First-principles data

Compound  Symmetry  Method  Volume-normalized absorption cross section of a small nanosphere in water (400–700 nm) [μm²/μm³]  Volume-normalized absorption cross section of a small nanosphere in water (700–1350 nm) [μm²/μm³]
Ca3Ag11  Immm  r²SCAN  39  2.7
ScNbPd14  P4/mmm  r²SCAN  12  3.9
tetragonal La2CuZn7  P-4m2  r²SCAN  24  4.4
hexagonal Ti4GaC2Bi  P-6m2  r²SCAN  15  5.4